{"compound": "PuRh2Si2", "space_group": "I4/mmm, no. 139", "system": "(100) plane strained biaxially by +2%", "method": "PBEsol", "remark": "not the ground state", "density of states within about 0.2 eV of the Fermi level [states/eV per atom]": 1.616, "spin polarisation near the Fermi level [%]": 73.39, "largest spin moment on one atom [μB]": 5.033, "energy relative to the unstrained cell [meV/atom]": 10.01, "mean in-plane stress, positive in tension [GPa]": 4.866}
{"compound": "Pt5AgSe", "space_group": "P4/mmm, no. 123", "method": "optB88-vdW", "density of states within about 0.2 eV of the Fermi level [states/eV per atom]": 0.580}
{"compound": "Ti3MoAl2", "space_group": "P-3m1", "system": "-1.5% uniaxial strain along [0001]", "method": "LDA", "remark": "doubtful: the average over energy may be far from the value at the Fermi level itself, and can even change the other way", "density of states within about 0.2 eV of the Fermi level [states/eV per atom]": 0.478}
{"compound": "RuBi2AlO6", "space_group": "R-3, no. 148", "method": "PBEsol+SOC", "density of states within about 0.2 eV of the Fermi level [states/eV per atom]": 0.448, "largest spin moment on one atom [μB]": 0.676, "largest orbital moment on one atom, in size [μB]": 0.052}